Calculations on a gallium–vacancy defect pair (GaZr–VO) in monoclinic ZrO₂ (charge -2, spin 1/2, on the O site with 3 Zr at a mean 2.09 Å, about C1 symmetry, nucleus: Zr with 7 O at 2.04 to 2.27 Å, 3.46 Å from the atom with the most spin) with HSE (remark: hardly checked against measurements for such a metal; the orbital term is left out, and may be large; the isotropic part lacks core polarization) yield an axial ⁹¹Zr hyperfine coupling b (A∥ = a + 2b) of 0.72 MHz. With r2SCAN on HSE06 geometries, we obtain for a lanthanum–tantalum defect pair (LaZr–TaHf) in ordered Hf₀.₅Zr₀.₅O₂ in #7 (polar orthorhombic phase, Hf and Zr in alternate (001) planes, charge +1, spin 1/2, about C1 symmetry, nucleus: Zr with 7 O at 2.02 to 2.27 Å, 2.12 Å from the atom with the most spin) (remark: a lower, rearranged state exists; the isotropic part lacks core polarization; in a test radical the isotropic part was over 25% off the all-electron value) an axial ⁹¹Zr hyperfine coupling b (A∥ = a + 2b) of -0.88 MHz. Calculations on an aluminum–vacancy defect pair (AlSi–VO) in zircon (ZrSiO₄) (charge 0, spin 1/2, about Cs symmetry, nucleus: Zr with 8 O at 2.12 to 2.28 Å, 3.63 Å from the atom with the most spin) with DD-PBE0 on HSE06 geometries (remark: the isotropic part lacks core polarization) yield an axial ⁹¹Zr hyperfine coupling b (A∥ = a + 2b) of -1.58 MHz. With PBEsol on HSE06 geometries, we obtain for a zirconium–nitrogen defect pair (Zr_Hf–Nᵢ) in baddeleyite-type HfO₂ (charge 0, spin 1/2, about C1 symmetry, nucleus: Zr with 7 O at 2.05 to 2.32 Å and 1 N at 2.73 Å, part of the defect, 2.73 Å from the atom with the most spin) (remark: this charge is never the stable one; the isotropic part lacks core polarization) an axial ⁹¹Zr hyperfine coupling b (A∥ = a + 2b) of -0.75 MHz. Calculations on a zirconium–oxygen defect pair (Zr_Ga–Oᵢ) in beta-Ga₂O₃ (charge 0, spin 1/2, on the Ga site with 6 O at a mean 2.00 Å, about C1 symmetry, nucleus: Zr with 7 O at 2.05 to 2.24 Å, part of the defect, 2.08 Å from the atom with the most spin) with r2SCAN on HSE06 geometries (remark: this charge is never the stable one; the isotropic part lacks core polarization; in a test radical the isotropic part was over 25% off the all-electron value) yield an axial ⁹¹Zr hyperfine coupling b (A∥ = a + 2b) of -0.75 MHz. With r2SCAN on HSE06 geometries, we obtain for Ti on Al's site next to Zr on Al's site in wurtzite AlN in P63mc (charge 0, spin 1, about Cs symmetry, nucleus: Zr with 5 N at 2.03 to 2.70 Å, part of the defect, 2.81 Å from the atom with the most spin) (remark: hardly checked against measurements for such a metal; the ground state is unsure; the orbital term is left out, and may be large; the isotropic part lacks core polarization; in a test radical the isotropic part was over 25% off the all-electron value) an axial ⁹¹Zr hyperfine coupling b (A∥ = a + 2b) of -4.97 MHz. Calculations on a zirconium–fluorine defect pair (Zr_Si–Fᵢ) in low quartz (SiO₂) (charge 0, spin 1/2, about C1 symmetry, nucleus: Zr with 4 O at 1.91 to 2.16 Å and 1 F at 2.07 Å, part of the defect, 2.16 Å from the atom with the most spin) with PBEsol on HSE06 geometries (remark: the isotropic part lacks core polarization) yield an axial ⁹¹Zr hyperfine coupling b (A∥ = a + 2b) of -1.48 MHz.